Calculated properties

| Formula | Space group | System | Theory | Remark | Work function [eV] |
|---|---|---|---|---|---|
| epsilon-FeSi | P213 | (001) surface, 4.4 Å film | PBEsol | doubtful | 4.74 |